{"formula": "Ga2Al2N3P", "sg": "P3m1", "case": "+1.6% biaxial strain in the (0001) plane", "xc": "DFT-r2SCAN", "calculated band gap [eV]": 0.00}
{"formula": "TiMoCN", "sg": "I-4m2", "case": "on the lattice of TiNbCN", "xc": "DFT-r2SCAN", "density of states within about 0.2 eV of the Fermi level [states/eV per atom]": 0.605}
{"formula": "BeZn2Te3", "sg": "P3m1", "case": "pressure: 1.5 GPa", "xc": "DFT-PBEsol", "lowest optical phonon at the zone centre (negative if imaginary) [cm⁻¹]": 34.67}
{"formula": "BeHg4Se5", "sg": "I-4", "case": "-2% (001) biaxial strain", "xc": "PET-OMAD-S (machine-learned potential)", "remark": "without LO-TO splitting", "highest zone-center phonon [cm-1]": 454}
{"formula": "Zr6PdSb", "sg": "Pm-3", "xc": "MACE-MPA-0 (machine-learned potential)", "bulk modulus [GPa]": 104}
{"formula": "InAu2AsS4", "sg": "P1", "case": "pressure: 6 GPa", "xc": "DFT-PBEsol", "lattice constant a [Å]": 6.291, "lattice constant c [Å]": 6.039, "density [g/cm³]": 7.710, "mean distance to the nearest neighbour [Å]": 2.330, "shortest distance from As to its first shell of neighbours [Å]": 2.268, "longest distance from As to its first shell of neighbours [Å]": 2.313}
{"formula": "ZrMoW4", "sg": "F-43m", "xc": "DFT-r2SCAN", "electron-phonon coupling constant λ": 1.047, "electrons' mean free path at 300 K [nm]": 1.862}
{"formula": "Cd2SnGeAs4", "sg": "I-4", "xc": "DFT-r2SCAN", "volume [Å³/atom]": 26.8}
{"formula": "Ta3Nb5Pt2", "sg": "Amm2", "xc": "HISS", "calculated band gap [eV]": 0.00}
{"formula": "Al2BP3", "sg": "I-4m2", "xc": "PBEsol on HSE06 bands with spin–orbit coupling", "electron mobility at 300 K (mean over directions) [cm²/(V s)]": 509.9, "electron mobility at 300 K (in the basal plane) [cm²/(V s)]": 687.4, "electron mobility at 300 K (along c) [cm²/(V s)]": 155.1, "hole mobility at 300 K (mean over directions) [cm²/(V s)]": 311.9, "hole mobility at 300 K (in the basal plane) [cm²/(V s)]": 320.7, "hole mobility at 300 K (along c) [cm²/(V s)]": 294.2}
{"formula": "PtNi3O6", "sg": "R3", "xc": "BLYP+U", "volume [Å³/atom]": 10.7}
{"formula": "In6NPSb4", "sg": "Pmm2", "xc": "DFT-HSE06", "formation energy [eV/atom]": -0.06}
{"formula": "TiW2O8", "sg": "P-3m1", "xc": "vdW-DF-C09", "remark": "doubtful: it includes the strain energy of another functional's geometry", "formation energy [eV/atom]": -2.50}
{"formula": "zincblende beryllium selenide", "sg": "F-43m", "xc": "SevenNet-0 (machine-learned potential)", "volume [Å³/atom]": 17.5}
{"formula": "Cu2Al3", "sg": "P-3m1", "expt.": "a = 4.106, c = 5.094 Å (τ3)", "xc": "DFT-r2SCAN", "lattice constant a [Å]": 4.098, "lattice constant c [Å]": 4.990, "density [g/cm³]": 4.759, "mean distance to the nearest neighbour [Å]": 2.456}
{"formula": "CdPb3SSeTe2", "sg": "Cm", "xc": "DFT-PBEsol", "electron effective mass [m_e]": 0.20}
{"formula": "IrWO4", "sg": "I41md", "xc": "DFT-HSE06", "volume [Å³/atom]": 11.0}
{"formula": "AgSbAsF12", "sg": "P1", "xc": "HSE06+D3(BJ)", "formation energy [eV/atom]": -1.97}
{"formula": "Sr2TaNbO7", "sg": "Cm", "xc": "MACE-MPA-0 (machine-learned potential)", "volume [Å³/atom]": 18.5}
{"formula": "InPSnS", "sg": "R3m", "xc": "DFT-PBEsol", "formation energy [eV/atom]": -0.16}
{"formula": "V4NbB4", "sg": "I4/m", "xc": "DFT-PBEsol", "bulk modulus [GPa]": 214}
{"formula": "PdNiAuIn", "sg": "Pmmm", "xc": "DFT-PBEsol", "lowest optical phonon at the zone centre (negative if imaginary) [cm⁻¹]": 91.43}
{"formula": "AgCr2BiCl8", "sg": "I422", "xc": "r2SCAN+rVV10", "remark": "not the ground state", "largest spin moment on one atom [μB]": 3.548}
{"formula": "Zr5Al", "sg": "Cmmm", "xc": "PET-MAD-S 1.6 (machine-learned potential)", "bulk modulus [GPa]": 84}
{"formula": "Al2PAs", "sg": "P3m1", "case": "keeping the Ga2PAs lattice", "xc": "DFT-HSE06", "calculated band gap [eV]": 2.30}
{"formula": "Rh2PdAuNi4Ge4", "sg": "I4mm", "case": "+1.6% (001) biaxial strain", "xc": "r2SCAN+SOC", "density of states within about 0.4 eV of the Fermi level [states/eV per atom]": 0.333, "energy relative to the unstrained cell [meV/atom]": 5.304, "mean in-plane stress, positive in tension [GPa]": 3.810}
{"formula": "TiAu4", "sg": "I4/m", "case": "+2.4% (110) biaxial strain", "xc": "DFT-PBEsol", "remark": "doubtful: the average over energy may be far from the value at the Fermi level itself, and can even change the other way", "density of states within about 0.2 eV of the Fermi level [states/eV per atom]": 0.713}
{"formula": "SrCu2SiSSe3", "sg": "P1", "xc": "DFT-PBEsol", "lowest optical phonon at the zone centre (negative if imaginary) [cm⁻¹]": 29.47}
{"formula": "Ga4BiSb3", "sg": "I4mm", "xc": "HSE06+D3(BJ)", "formation energy [eV/atom]": 0.02}
{"formula": "La4Pb3GeO4", "sg": "I4mm", "xc": "MACE-MPA-0 (machine-learned potential)", "volume [Å³/atom]": 23.4}
{"formula": "InSbTe3", "sg": "R3m", "case": "+4.5% shear deformation between [1-100] and [0001]", "xc": "optB88-vdW", "density of states within about 0.2 eV of the Fermi level [states/eV per atom]": 0.122, "energy relative to the unstrained cell [meV/atom]": 1.016, "shear stress [GPa]": 0.236}
{"formula": "NbIrCuAl", "sg": "F-43m", "xc": "DFT-HSE06", "remark": "without LO-TO splitting", "highest zone-center phonon [cm-1]": 287}